Computed values

According to PBEsol on HSE06 geometries, a Fe-on-Hf substitution in HfSiO$_4$ in No. 141 (spin-2 defect with charge -2, near-D2d geometry) has a total spin population on the Fe atoms of 3.66 electrons, a total spin population on the Hf atoms of 0.01 electrons, a total spin population on the O atoms of 0.32 electrons and a total spin population on the Si atoms of 0.02 electrons. At the r2SCAN on HSE06 geometries level, a Fe-on-Ga substitution next to a N-on-O substitution in β-Ga$_2$O$_3$ in No. 12 (q = +1, S = 5/2, Ga site (6 O neighbors, d$_{avg}$ = 2.00 Å) and O site (3 Ga neighbors, d$_{avg}$ = 1.87 Å), near-Cs symmetry) shows a total spin population on the Fe atoms of 4.16 electrons, a total spin population on the Ga atoms of 0.04 electrons, a total spin population on the N atoms of 0.12 electrons and a total spin population on the O atoms of 0.68 electrons.